Computed values

MoSi2 [I4/mmm], V migration by the vacancy mechanism, on Mo's site, paired with a vacancy of Mo by r²SCAN (remark: not checked against measurements; may not be converged with the cell's size) → vacancy–solute binding energy, positive for attraction 0.00 eV
aqueous species Y(NH2O)(H2O)6²⁺, dodecahedral, singlet, ligand bound by 1 O on N and 1 amine N; ligand, in any protonation state: hydroxylamine by ωB97M-V/SMD//B3LYP-D4 with 12 explicit outer waters → total IAO charge of the explicit outer hydration shell 0.38 e
rutile GeO2 [P42/mnm], As_{Ge}-Va_{Ge} pair, charge -2, spin 1/2, about C1 symmetry, nucleus: O with 3 Ge at 1.87 to 1.92 Å, 2.65 Å from the atom with the most spin by r2SCAN on HSE06 geometries (remark: in a test radical the isotropic part was over 25% off the all-electron value) → Fermi contact hyperfine coupling a_iso of ¹⁷O -3.88 MHz, anisotropic ¹⁷O hyperfine coupling constant b (A∥ = a + 2b) -4.86 MHz
surface step NH3* + Br* → NH2* + HBr* on the (110) face of tungsten by r2SCAN+rVV10//rev-vdW-DF2 (remark: the same calculation in rev-vdW-DF2 missed its lab check; a lower path, on which other bonds change too, may exist) → activation barrier from reactants adsorbed at infinite separation 2.01 eV
amorphous ternary oxide containing indium and zinc in a mole ratio of 2 to 1, In atom (bonded to 6 O at 2.07 to 2.57 Å), defect-free, melt-quenched sample 4 by HSE06 on r2SCAN geometries (remark: such values missed their lab check, which had only other elements; a learned potential made the glass; the sign means little, as η is near 1) → ¹¹⁵In nuclear quadrupole coupling constant (C_Q) 180 MHz
a free-standing (100) film of 7 cation layers cut from rock salt (Fm-3m) MgO, 3×3 cell, bare, doped with 1 Be for Mg per 79 Å² cell, dopants in the outermost cation layer by one-shot HSE06 on r2SCAN+rVV10 orbitals and geometries (remark: the same calculation in r2SCAN+rVV10 missed its lab check) → Be segregation energy relative to the film center, negative when favorable -0.221 eV per Be
added Nb atom in a-SiCN:H (H content 39 at.%), charge state +2, averaged over the lowest-energy site in each cell by r²SCAN (remark: the glass is a bond-switching model) → Bader charge of Nb 1.81 e, total magnetization 1 μ_B
a single Pt adatom on θ-TaN(0001), with a full layer of NH in the places of the next N by rev-vdW-DF2 (remark: the same calculation in r2SCAN+rVV10 missed its lab check on metal adatoms; an idealized termination) → adatom binding energy relative to the free atom (negative = bound) -1.983 eV
reaction CuCl(PF3)(g) + e⁻ → Cu(PF3)⁻(g) + Cl(g) by CCSD(T)//ωB97X-D3(BJ) (remark: not checked against measurements) → thermodynamic threshold (T = 0 K) 3.71 eV
adsorbate-free Nb(110) surface, ordered monolayer of the thiol C18H38S (R-SH → RS* + ½ H2, R = octadecyl), surface density 5.21 molecules per nm², 2 in each cell by BEEF-vdW on rev-vdW-DF2 geometries (remark: not checked against measurements) → reaction energy per molecule relative to the uncoated surface and gas-phase molecules (negative = favorable) -3.40 eV, WF of the uncoated surface 4.68 eV
surface decomposition Al(CH2CHCH2)* → Al* + CH2CHCH2* on NiAl(100) terminated by aluminum by RPBE//rev-vdW-DF2 (remark: the saddle has no imaginary mode on a rigid slab; the barrier may be too low, as DFT didn't follow the whole path; the top lies below the separated reactants or products) → activation energy from the adsorbed reactant -0.01 eV
amorphous In-Ga-Zn oxide (In:Ga:Zn = 2:3:1), O atom (bonded to 1 In and 2 Ga; 2.79 Å from the defect) at an O vacancy holding one H (charge -1; as H on metal; the missing O was bonded to 1 In, 1 Ga and 1 Zn; nearest metals In at 1.8 Å, Zn at 2.1 Å, Ga at 2.3 Å, In at 3.2 Å and In at 3.3 Å) by HSE06 on r2SCAN geometries (remark: such values missed their lab check; a learned potential made the glass; it may ionize in a larger cell; metals trap two of the electrons, and in HSE06 such forms are almost never as stable as charge +1; includes a lasting rearrangement of the glass) → ¹⁷O C_Q 5.74 MHz